Computed values

formula, space group, theory, result
Mo2W3O15, "P21/m, monoclinic", r²SCAN+U+rVV10, G-modulus 57 GPa; E-modulus 136 GPa
Li2H4TeO6, C2/m, optB88-vdW, exfoliation energy 61.5 meV Å⁻²
MgPt3, Pm-3m, r²SCAN+rVV10, calculated band-gap energy 0.0 eV
Ti3CoLa3SrO12, "P1, triclinic", r²SCAN, average volume per atom 12 Å^3/atom